DFT results

crystal	space group	case	method	remark	result
ZrAuZn	Amm2	-	HSE06	-	mean atomic volume 17.8 Å³/atom
Y10BC	C2/m	-	r2SCAN	-	mean atomic volume 29.1 Å³/atom
ScNiAl2	P4/mmm	-	PBEsol	-	mean atomic volume 15.3 Å³/atom
Cd4ZnHgSe6	P1	-	PET-OMat-S+D3(BJ) (machine-learned potential)	-	polycrystalline transverse sound velocity 1.627 km s⁻¹; Debye temperature derived from elastic moduli 180.2 K
Ta4Ti3	P6/mmm	on the lattice of Ta4V3	r2SCAN	-	density of states within about 0.2 eV of the Fermi energy 1.282 states/eV per atom
HfMoGe4	C2/m	-	r2SCAN-L	doubtful: it includes the strain energy of another functional's geometry	E_form -0.13 eV atom⁻¹
CaOs2Al3	P4/mmm	-	SevenNet-0 (machine-learned potential)	-	mean atomic volume 16.7 Å³/atom
CoIn2SnBi	P3m1	-	r2SCAN	-	theoretical density 8.289 g cm⁻³; average nearest-neighbor distance 2.715 Å; length of lattice vector a 4.201 Å; lattice constant c 8.076 Å; average nearest-neighbor distance at the 7-coordinate Co site 2.654 Å